CHGNet 0.3.0 (machine-learned potential) predicts that Cu (space group Fm-3m) (-0.8% biaxial strain in the (001) plane) has an energy relative to the unstrained cell of 0.297 meV/atom and a mean in-plane stress, positive in tension of -0.544 GPa. PBEsol gives tetragonal Na₂TaNbO₆ (space group No. 123) (-4.5% strain along the [100] axis, no transverse cell relaxation) an energy relative to the unstrained cell of 42.50 meV/atom and a uniaxial stress, positive in tension of -26.24 GPa. PET-OMat-S (machine-learned potential) gives tetragonal AlIn (space group No. 123) (uniaxial strain ∥ [001]: +1.5%) (remark: doubtful: it relaxed to a cell whose proportions differ from the given one's by over 8%) an energy relative to the unstrained cell of 0.322 meV/atom and a uniaxial stress, positive in tension of 0.344 GPa. PBEsol predicts that tetragonal BaSrTa₂O₆ (space group No. 123) (uniaxial strain ∥ [100]: -0.8%) has an energy relative to the unstrained cell of 0.872 meV/atom and a uniaxial stress, positive in tension of -2.560 GPa. revPBE+D3(BJ) gives hexagonal close-packed La (+1.6% biaxial strain parallel to (0001)) (remark: doubtful) an energy relative to the unstrained cell of 3.387 meV/atom. PBE predicts that tetragonal BaSrHf₂O₆ (space group No. 121) (+1% biaxial strain parallel to (110)) has an energy relative to the unstrained cell of 2.906 meV/atom and a mean in-plane stress, positive in tension of 3.343 GPa. r2SCAN+D3(BJ) predicts that trigonal TaMo₃S₅Se₃ (space group No. 156) (+1% biaxial strain parallel to (0001)) has an energy relative to the unstrained cell of 2.836 meV/atom and a mean in-plane stress, positive in tension of 2.508 GPa. CHGNet 0.3.0 (machine-learned potential) predicts that monoclinic Ge₃Si₃N₈ (space group No. 6) (uniaxial strain ∥ [100]: +3%) has an energy relative to the unstrained cell of 5.089 meV/atom and a uniaxial stress, positive in tension of 4.663 GPa. PET-OMAD-S (machine-learned potential) predicts that an isolated sheet of Ge₂SbScSe₅ (isotropic in-plane strain of +2%) has an energy relative to the unstrained cell of 4.792 meV/atom and a mean in-plane stress, positive in tension of 2.504 N/m. PBE predicts that monoclinic GeHf₂O₆ (space group No. 5) (+1.2% biaxial strain parallel to (100)) has an energy relative to the unstrained cell of 0.243 meV/atom and a mean in-plane stress, positive in tension of 0.573 GPa. r2SCAN predicts that an isolated sheet of ZrSnS₂Se₂ (isotropic in-plane strain of +1%) has an energy relative to the unstrained cell of 2.071 meV/atom and a mean in-plane stress, positive in tension of 0.795 N/m. CHGNet 0.3.0+D3(BJ) (machine-learned potential) predicts that MgZn3O4 (space group Cm) (+1.5% biaxial strain in the (001) plane) has an energy relative to the unstrained cell of 2.279 meV/atom and a mean in-plane stress, positive in tension of 1.963 GPa. PBE predicts that orthorhombic CdZnSSe (space group No. 25) (uniaxial strain ∥ [001]: -0.8%) has an energy relative to the unstrained cell of 0.205 meV/atom and a uniaxial stress, positive in tension of -0.299 GPa. r2SCAN gives monoclinic W₃GeSi₅ (space group No. 8) (uniaxial strain ∥ [010]: -1.5%) an energy relative to the unstrained cell of 4.597 meV/atom and a uniaxial stress, positive in tension of -7.211 GPa. rigid-ion Morse (force field) predicts that orthorhombic GeSiO₄ (space group No. 65) (uniaxial strain ∥ [100]: -2.4%) has an energy relative to the unstrained cell of 5.930 meV/atom and a uniaxial stress, positive in tension of -9.153 GPa. Tersoff (force field) gives Ge5Si (space group Imm2) (+0.75% biaxial strain in the (001) plane) an energy relative to the unstrained cell of 1.185 meV/atom and a mean in-plane stress, positive in tension of 1.131 GPa. PET-OMat-S+D3(BJ) (machine-learned potential) predicts that rhombohedral SnSi₇C₈ (space group No. 160) (-1% biaxial strain parallel to (0001)) has an energy relative to the unstrained cell of 3.732 meV/atom and a mean in-plane stress, positive in tension of -5.502 GPa. r2SCAN gives orthorhombic Mg₂CdZn₂Te₅ (space group No. 44) (-0.75% biaxial strain parallel to (010)) an energy relative to the unstrained cell of 0.847 meV/atom and a mean in-plane stress, positive in tension of -0.571 GPa. PET-OMAD-S (machine-learned potential) predicts that tetragonal HfZrGe₂O₈ (space group No. 89) (-1.2% biaxial strain parallel to (001)) has an energy relative to the unstrained cell of 4.167 meV/atom and a mean in-plane stress, positive in tension of -5.501 GPa. PBE predicts that SiGe (space group R-3m) (+1% uniaxial strain along [11-20]) has an energy relative to the unstrained cell of 0.907 meV/atom and a uniaxial stress, positive in tension of 1.336 GPa. CHGNet 0.3.0 (machine-learned potential) predicts that monoclinic YNbPtZn (space group No. 6) (+1% biaxial strain parallel to (001)) (remark: doubtful: it relaxed to a cell whose proportions differ from the given one's by over 8%) has an energy relative to the unstrained cell of 1.794 meV/atom and a mean in-plane stress, positive in tension of 1.370 GPa. MACE-MPA-0 (machine-learned potential) predicts that β-pyrochlore RbOs₂O₆ ((001) in-plane biaxial strain of -2.25%, no out-of-plane cell relaxation) has an energy relative to the unstrained cell of 12.90 meV/atom and a mean in-plane stress, positive in tension of -6.369 GPa. PBE gives tetragonal KBa₄Sb₃O (space group No. 140) (+2% strain along the [001] axis, no transverse cell relaxation) an energy relative to the unstrained cell of 2.106 meV/atom and a uniaxial stress, positive in tension of 0.929 GPa. r2SCAN gives cubic Nb₃Sb (space group No. 223) (-3.6% biaxial strain parallel to (001)) an energy relative to the unstrained cell of 61.59 meV/atom and a mean in-plane stress, positive in tension of -15.72 GPa.